Calculated properties

## LaZrSi [P4/nmm, #129]
PET-OMAD-S (machine-learned potential) results
bulk modulus: 68 GPa

## HfAgZn2 [F-43m, #216]
PET-OMat-S (machine-learned potential) results
bulk modulus: 106 GPa

## Ga5P4Sb [I-4m2, #119]
GGA-PBEsol results
bulk modulus: 76 GPa

## Pb2F2ClBr [P4mm, #99]
PET-MAD-S 1.6 (machine-learned potential) results
bulk modulus: 45 GPa